| compound | space group | case | functional | remark | result | measured |
|---|---|---|---|---|---|---|
| Bi2GeTeY4 | P2/m | As(Te) defect, 1/4 substitution | r²SCAN | - | lattice constant a 7.569 Å; lattice constant b 4.340 Å; lattice constant c 7.538 Å; mean distance from the doped site to its 6 nearest neighbours 2.958 Å; change in volume per atom -1.189 % | - |
| BaSi6 | Cmcm | neutral Si vacancy (site 2 of 3), 28-atom cell | r²SCAN | - | mean outward shift of the defect site's first shell of neighbours -0.048 Å; largest shift of a host atom 0.226 Å | - |
| Ag3PSe4 | Pmn2_1 | Sn(Ag) defect (site 1 of 2), 16.7% Sn-doped | optB88-vdW | - | calculated widest gap near the Fermi level 0.514 eV; calculated gap between filled and empty levels 0.000 eV | - |
| GeNiZr(11-20) surface | P6_3mc | thickness t = 8.1 Å | r²SCAN | - | mean distance to the nearest neighbour 2.444 Å; distance between the film's outermost nuclei 6.335 Å; shortest distance between two atoms 2.415 Å | - |
| Cu2SnCl6 | R3 | sheet, 1 layer | SevenNet-l3i5+D3(BJ) (machine-learned potential) | - | cleavage energy 0.23 J/m2 | - |
| Al4CoPtRu2 | Cmmm | Ru(Pt)[0] defect, supercell size: 32 atoms | r²SCAN+rVV10 | - | density of states within about 0.4 eV of the Fermi level 0.442 states/eV per atom; spin polarisation near the Fermi level -6.13 %; net spin moment of the cell 1.662 μB; largest spin moment on one atom 0.978 μB | - |
| Rb2CaSn2Se4 | C2/m | (010) surface, 8.3 Å film | BEEF-vdW | - | ionization energy 4.39 eV | - |
| GaAlBAs3 | Cm | (010) surface, 7.5 Å film | GGA-PBEsol | - | electron affinity 4.52 eV | - |
| Cs3Bi2Cl9 | P321 | (0001) surface, 9.4 Å film | LDA | - | electron affinity 3.57 eV | - |
| rock-salt CdO | - | - | r²SCAN+D3(BJ) | doubtful: the gap is so narrow that the bands may be crossed or inverted | calculated band gap 0.06 eV | optical gap 2.2 eV |
| Ba3MgLa3Se8 | R-3m | neutral Ba vacancy, 30-atom cell | r²SCAN | - | density of states within about 0.4 eV of the Fermi level 0.001 states/eV per atom | - |
| LaAu2GaSi | P4/nmm | (100) surface, 10.8 Å film | HISS | doubtful: it includes the strain energy of another functional's geometry | surface energy 1.26 J/m2 | - |
| Ba2PtSi | R3m | - | r²SCAN-L | - | density of states within about 0.2 eV of the Fermi level 0.735 states/eV per atom; mean Fermi velocity 2.746 10⁵ m/s | - |
| GaBiTe2 | R-3m | (10-10) surface, 5.1 Å film | HSE06 | - | electron affinity 4.22 eV | - |
| PtNi2CuAl4 | P4mm | Cd substituting for Al (next to 6 Al and 8 Ni), 1 in 16 | HSE06 | doubtful: it includes the strain energy of another functional's geometry | substitution energy 1.51 eV | - |
| As2Be | C2/c | P(As) defect (site 2 of 5), 1/16 substitution | HSE06 | - | calculated widest gap near the Fermi level 1.069 eV; calculated gap between filled and empty levels 1.069 eV | - |
| TiAl3-type InPd3 | I4/mmm | As(In) defect, 1/8 substitution | GGA-PBEsol | - | density of states within about 0.4 eV of the Fermi level 0.469 states/eV per atom | - |
| CoCu3Ni2Ru | Imm2 | - | PET-OMat-S (machine-learned potential) | - | transverse speed of sound in a polycrystal 2.669 km/s; elastic Debye temperature 391.9 K | - |
| Br3CuFeI | P1 | S(Br) defect (site 2 of 3), 1/12 substitution | r²SCAN+rVV10 | - | calculated widest gap near the Fermi level 0.381 eV; calculated gap between filled and empty levels 0.143 eV | - |
| In2Se(11-20) surface | P-3m1 | thickness t = 8.1 Å | HSE06 | doubtful: it includes the strain energy of another functional's geometry | surface energy 0.17 J/m2 | - |
| PdCo3SiGe3 | Cm | In substituting for Pd, 1 in 4 | GGA-PBEsol | - | substitution energy 1.86 eV | - |
| B2Co2Pr(101) surface | I4/mmm | thickness t = 13.2 Å | GGA-PBEsol | - | surface energy 2.64 J/m2 | - |
| AgCdGaTe3 | Cm | (010) surface, 4.4 Å film | rMS-RPBEl | doubtful: it includes the strain energy of another functional's geometry | surface energy 0.10 J/m2 | - |
| Fe4RuTi5 | P4/mmm | Hf(Ti) defect (site 1 of 3), 1/20 substitution | r²SCAN+rVV10 | - | density of states within about 0.4 eV of the Fermi level 0.317 states/eV per atom | - |
| AlNO2Zn2(100) surface | Cmc2_1 | thickness t = 4.7 Å | r²SCAN+D3(BJ)-ATM | - | surface energy 1.18 J/m2 | - |
| KRbS(110) surface | Pnma | thickness t = 10.6 Å | MGGAC | - | electron affinity 0.64 eV | - |
| ordered Sn0.5Ge0.5 | Cm | Bi(Ge) defect (next to 2 Ge and 2 Sn), 1/18 substitution | PET-OMAD-S (machine-learned potential) | - | substitution energy 0.41 eV | - |
| AlTe | Fm-3m | - | HSEsol | - | calculated band gap 0.00 eV | - |
| half-Heusler HfRhAs | F-43m | (110) surface, 8.5 Å film | HSE06 | - | calculated band gap 0.30 eV | - |
| HfN6Ta5 | P-3m1 | V(N)[0] defect (site 1 of 3), 48-atom simulation cell, with respect to the elemental phases | r²SCAN+D3(BJ)-ATM | - | formation energy 3.55 eV | - |
| D022 Al3Ti | - | Mo(Ti) defect, 1/9 substitution | rev-vdW-DF2 | doubtful: it includes the strain energy of another functional's geometry | substitution energy 0.23 eV | - |
| Ni4UZn | F-43m | V(U)[0] defect, supercell size: 24 atoms | LDA | - | density of states within about 0.4 eV of the Fermi level 1.041 states/eV per atom | - |